Calculated properties

Calculations on gaseous PH2 (name: phosphorus dihydride) with ωB97X-D3(BJ) yield an energy of zero-point vibrations of 0.373 eV. Calculations on gaseous SnMe(NMe2)⁺ (doublet, cation of: (dimethylamido)(methyl)tin) with ωB97X-D3(BJ) yield an energy of zero-point vibrations of 3.140 eV. Calculations on gaseous ReH⁻ (sextet, anion of: rhenium monohydride) with ωB97X-D3(BJ) yield an energy of zero-point vibrations of 0.092 eV and a harm. freq. of 1479 cm⁻¹. With ωB97X-D3(BJ), we obtain for gaseous Si(NC4H8)⁺ (singlet, cation of: (pyrrolidino)silicon) an energy of zero-point vibrations of 3.286 eV. Calculations on gaseous RhCp(thf)⁻ (quartet, in loosely held pieces, anion of: (cyclopentadienyl)(tetrahydrofuran)rhodium) with ωB97X-D3(BJ) (remark: a ground state's spin is unsure) yield an energy of zero-point vibrations of 5.469 eV. Calculations on gaseous MnBr (name: manganese monobromide) with ωB97X-D3(BJ) yield an energy of zero-point vibrations of 0.018 eV and a harm. freq. of 288 cm⁻¹. Calculations on gaseous SiF2I⁻ (singlet, anion of: difluoroiodosilyl radical) with ωB97X-D3(BJ) yield an energy of zero-point vibrations of 0.150 eV. Calculations on gaseous APTES (name: (3-aminopropyl)triethoxysilane) with ωB97X-D3(BJ) yield an energy of zero-point vibrations of 8.974 eV. With ωB97X-D3(BJ), we obtain for gaseous TiCp2 (name: bis(cyclopentadienyl)titanium) an energy of zero-point vibrations of 4.584 eV. Calculations on gaseous GeCl3(NH2) (name: aminotrichlorogermane) with ωB97X-D3(BJ) yield an energy of zero-point vibrations of 0.830 eV, a lowest harmonic frequency of 99 cm⁻¹ and a max. harmonic vib. freq. of 3673 cm⁻¹. With ωB97X-D3(BJ), we obtain for gaseous SnF2Cl⁺ (singlet, cation of: chlorodifluorotin) an energy of zero-point vibrations of 0.146 eV. Calculations on gaseous BBr3(NCMe) (name: (acetonitrile)tribromoboron) with ωB97X-D3(BJ) yield an energy of zero-point vibrations of 1.483 eV. With ωB97X-D3(BJ), we obtain for gaseous GaH(OtBu) (name: (tert-butoxo)hydridogallium) an energy of zero-point vibrations of 3.585 eV. With ωB97X-D3(BJ), we obtain for gaseous NF⁻ (doublet, anion of: nitrogen monofluoride) an energy of zero-point vibrations of 0.049 eV and a harm. freq. of 796 cm⁻¹. With ωB97X-D3(BJ), we obtain for gaseous TaF4(OiPr) (name: tetrafluoro(isopropoxo)tantalum) an energy of zero-point vibrations of 2.935 eV. Calculations on gaseous Mg(OEt) (name: ethoxomagnesium) with ωB97X-D3(BJ) yield an energy of zero-point vibrations of 1.901 eV. With ωB97X-D3(BJ), we obtain for gaseous Me-amd⁺ (singlet, rearranged, cation of: the neutral radical of the N,N'-dimethylacetamidinato ligand) an energy of zero-point vibrations of 3.516 eV. With ωB97X-D3(BJ), we obtain for gaseous AlCl2(NEtMe)⁻ (doublet, anion of: dichloro(ethylmethylamido)aluminium) an energy of zero-point vibrations of 3.073 eV. Calculations on gaseous ReO3(OH) (name: hydroxotrioxorhenium) with ωB97X-D3(BJ) yield an energy of zero-point vibrations of 0.636 eV, a lowest harmonic frequency of 162 cm⁻¹ and a max. harmonic vib. freq. of 3872 cm⁻¹. With ωB97X-D3(BJ), we obtain for gaseous CFBr3⁺ (doublet, rearranged, cation of: tribromofluoromethane) an energy of zero-point vibrations of 0.262 eV, a lowest harmonic frequency of 140 cm⁻¹ and a max. harmonic vib. freq. of 1224 cm⁻¹. Calculations on gaseous Ti(SiH3)4⁻ (doublet, anion of: tetrakis(silyl)titanium) with ωB97X-D3(BJ) yield an energy of zero-point vibrations of 2.540 eV. With ωB97X-D3(BJ), we obtain for gaseous AlBr3(thf)⁻ (doublet, in loosely held pieces, anion of: tribromo(tetrahydrofuran)aluminium) an energy of zero-point vibrations of 3.316 eV. With ωB97X-D3(BJ), we obtain for gaseous HfCl4(NHMe2) (name: tetrachloro(dimethylamine)hafnium) an energy of zero-point vibrations of 2.764 eV. With ωB97X-D3(BJ), we obtain for gaseous NbO2F⁺ (doublet, cation of: fluorodioxoniobium) an energy of zero-point vibrations of 0.195 eV. With ωB97X-D3(BJ), we obtain for gaseous TaCl5(NHMe2)⁺ (doublet, in loosely held pieces, cation of: pentachloro(dimethylamine)tantalum) an energy of zero-point vibrations of 2.671 eV. With ωB97X-D3(BJ), we obtain for gaseous SiEt3⁺ (singlet, cation of: triethylsilicon) an energy of zero-point vibrations of 5.372 eV. Calculations on gaseous PHCl⁻ (singlet, anion of: chlorohydridophosphorus) with ωB97X-D3(BJ) yield an energy of zero-point vibrations of 0.224 eV. With ωB97X-D3(BJ), we obtain for gaseous WO2Cl (name: chlorodioxotungsten) an energy of zero-point vibrations of 0.193 eV. With ωB97X-D3(BJ), we obtain for gaseous S2F2⁻ (doublet, anion of: disulfur difluoride) an energy of zero-point vibrations of 0.117 eV. With ωB97X-D3(BJ), we obtain for gaseous BH2(CF3)⁻ (doublet, anion of: (trifluoromethyl)borane) an energy of zero-point vibrations of 0.855 eV, a lowest harmonic frequency of 139 cm⁻¹ and a max. harmonic vib. freq. of 2572 cm⁻¹. Calculations on gaseous Mo(PMe3)2 (name: bis(trimethylphosphine)molybdenum) with ωB97X-D3(BJ) yield an energy of zero-point vibrations of 6.253 eV. Calculations on gaseous CrO2Br2⁻ (doublet, anion of: dibromodioxochromium) with ωB97X-D3(BJ) yield an energy of zero-point vibrations of 0.234 eV, a lowest harmonic frequency of 82 cm⁻¹ and a max. harmonic vib. freq. of 1077 cm⁻¹.